Simulation summary

Within a mean-field microkinetic model on RPBE//rev-vdW-DF2 (worse than guessing on published processes), NiAl thermal ALD on Al/Ni-terminated NiAl(110) using Ni(CO)4 followed by AlH3(N(CH3)3) (doses: 10 Pa for 2 s then 100 Pa for 10 s, with 5 s purges) (remark: this model missed its lab check; growth from the precursor alone may be false; the model has no sink for the precursor's carbon, so any that stays limits growth; unlimited, CVD-like growth from an endless supply of gas, off the film's composition; the co-reactant alone keeps depositing its own metal) is found to have a net Al GPC at 200 °C of 1.2e+07 atoms/nm², a net Ni GPC at 200 °C of 4600 atoms/nm², a net Al GPC at 300 °C of 1.2e+07 atoms/nm², a net Ni GPC at 300 °C of 6400 atoms/nm² and a net Ni GPC at 400 °C of 3000 atoms/nm².

thermal ALD of CuAl2 on Al/Cu-terminated θ-CuAl2(101) from Cu(acac)2, then Al(CH3)2Cl, then H2 (doses: 10 Pa for 2 s then 100 Pa for 10 s then 100 Pa for 10 s, with 5 s purges, acac: acetylacetonate) was studied in a mean-field microkinetic model on optB88-vdW//rev-vdW-DF2 (worse than guessing on published processes) (remark: this model missed its lab check; growth from the precursor alone may be false; the precursor already loosens a ligand as it lands; the model has no sink for the precursor's carbon, so any that stays limits growth; saturation is unsure, as dense layers rebuild the surface; no growth of CuAl2, with solid Al2O3 favoured; that may be false, as this functional puts deposition too far uphill), where its net Al GPC at 100 °C equals 0.00 atoms/nm², its net Cu GPC at 100 °C equals 0.00 atoms/nm², its net Al GPC at 400 °C equals 0.00 atoms/nm² and its net Cu GPC at 400 °C equals 0.00 atoms/nm².

thermal ALD of Ni2Al3 on Al-terminated Ni2Al3(10-11) from NiCl2, then AlH3(N(CH3)3) (doses: 10 Pa for 2 s then 100 Pa for 10 s, with 5 s purges) was studied in a mean-field microkinetic model on RPBE//rev-vdW-DF2 (worse than guessing on published processes) (remark: this model missed its lab check; growth may be false or begin too cold, as the functionals may put it too far downhill; growth from the precursor alone may be false; some by-products' volatility is assumed; the cycles deposit an excess of the co-reactant's metal, off the film's composition; the amount may depend on the film's assumed reach; the co-reactant alone keeps depositing its own metal), where its net Al GPC at 100 °C equals 15000 atoms/nm², its net Ni GPC at 100 °C equals 16 atoms/nm², its net Al GPC at 200 °C equals 1.1e+06 atoms/nm² and its net Ni GPC at 200 °C equals 21 atoms/nm².

Within a mean-field microkinetic model on r2SCAN+rVV10//rev-vdW-DF2 (worse than guessing on published processes), thermal ALD of ZrAl3 on Al-terminated D023-ZrAl3(110) from ZrCpCl3, then Al(CH3)3 (doses: 10 Pa for 2 s then 100 Pa for 10 s, with 5 s purges) (remark: this model missed its lab check; the model has no sink for the precursor's carbon, so any that stays limits growth; no growth of ZrAl3, with solid ZrC favoured; that may be false, as this functional puts deposition too far uphill) is found to have a net Al GPC at 100 °C of 0.00 atoms/nm² and a net Zr GPC at 100 °C of 0.00 atoms/nm².